Compound; Symmetry; System; Method; Calculated minimum direct band gap [eV]
cubic AlB3P4; No. 215; -; DFT-HSE06; 1.753
cubic CsO4Cl; F-43m; +1.6% biaxial strain in the (001) plane; PBE0@PBE; 7.908
WN2; P-6m2; +2% uniaxial strain along [1-100]; DFT-HSE06; 1.955
rhombohedral ordered Ge1.5Si1.5N4; No. 146; -; HSE06@PBE; 4.914